Computed values

According to one-shot HSE06 on r2SCAN+rVV10 orbitals and geometries, a Pca2_1 Hf0.5Zr0.5O2 (010) slab in vacuum (6 cation layers) (polarization along the c axis, alternating Hf/Zr layers, bare surfaces) (remark: not checked against measurements; it may have no barrier to the lower form; only metastable) has an E_surf (mean of both faces) of 1.8 J m-2 and an E_rel (reference: bulk monoclinic P21/c) of 572.6 meV per cation. According to LDA on rescaled PBEsol geometries, the (13 11 -1) facet of cubic Rh (Fm-3m, #225) (vicinal to (110), no surface reconstruction) (remark: not checked against measurements) has an E_surf of 3.2 J m-2. At the r2SCAN+rVV10 level, a free-standing rutile (P42/mnm) SnO2(110) slab with 4 cation layers ((2×1) surface cell of 43 Å², 2 NH3 adsorbed per side) (remark: not checked against measurements) shows an E_surf (mean of both faces, relative to the crystal and free NH3 at 0 K) of 0.2 J m-2, a formation energy from bulk rutile (P42/mnm) and free NH3 molecules at 0 K of 52.4 meV per cation and a total-energy change on adsorption per NH3 added to the pristine slab (negative if stabilizing) of -1.824 eV. At the r2SCAN+rVV10 level, a free-standing rutile (P42/mnm) TiO2(001) slab with 10 cation layers (2×2 surface supercell (84 Å²), each surface carrying 3 additional O as peroxo species) (remark: not checked against measurements) shows an E_surf (mean of both faces, relative to the crystal and free O2 at 0 K) of 1.8 J m-2, a reaction energy per O added to the bare film as a peroxide from O2 (negative if favourable) of 0.289 eV, an abs. face-to-face vacuum-level offset of 0.01 eV and an ionization potential change ΔI compared with the bare slab (bulk valence band top to vacuum level, both faces averaged) of 1.10 eV. According to r2SCAN on r2SCAN+rVV10 geometries, a free-standing (0001) film of 10 cation layers cut from wurtzite (P63mc) ZnO (2×2 cell, with 2 × (F⁻ added on the positive face and H⁺ added on the negative face) per 36 Å² cell) (remark: not checked against measurements) has an E_surf (mean of both faces, relative to the crystal and free HF at 0 K) of 0.3 J m-2, a total energy referenced to the bulk P63mc wurtzite crystal and isolated HF molecules (T = 0 K) of 35.6 meV per cation and an E_ads per charge pair put on the faces of the bare film by taking up HF (negative if favourable) of -3.820 eV. According to LDA on r2SCAN+rVV10 geometries, an unsupported (111) thin film of fluorite-structured CeO2 (Fm-3m) with 5 cation layers (1 O replaced by 2 Cl apiece on each surface per 51 Å² cell) (remark: not checked against measurements) has an E_surf (mean of both faces, relative to the crystal and free HCl and H2O at 0 K) of 0.4 J m-2, an energy relative to the bulk cubic (fluorite, Fm-3m) phase and free HCl and H2O at 0 K of 130.9 meV per cation, a reaction energy relative to the bare film per O replaced by 2 Cl, consuming HCl and releasing H2O (negative if favorable) of -1.936 eV and an abs. face-to-face vacuum-level offset of 0.00 eV. At the LDA on r2SCAN+rVV10 geometries level, a free-standing (10-11) film of hexagonal La2O3, space group P-3m1, 6 cation layers thick (Miller indices referred to a 3.9 × 3.9 × 6.1 Å cell, 2×1 surface cell, 5 H2O adsorbed per 55 Å² cell on each surface) (remark: the same calculation in r2SCAN+rVV10 missed its lab check) shows an E_surf (mean of both faces, relative to the crystal and free H2O at 0 K) of -1.2 J m-2 and a total-energy change on adsorption per H2O added to the pristine slab (negative if stabilizing) of -1.692 eV. According to one-shot HSE06 on r2SCAN+rVV10 orbitals and geometries, an isolated slab with 5 metal-atom layers built from bulk P42/nmc HfO2 in the (101) orientation (hkl for a 3.6 × 3.6 × 5.2 Å cell, 4 O_ads (peroxo) per 45 Å² cell per side) (remark: not checked against measurements; it may have no barrier to the lower form; only metastable) has an E_surf (mean of both faces, relative to the crystal and free O2 at 0 K) of 2.3 J m-2.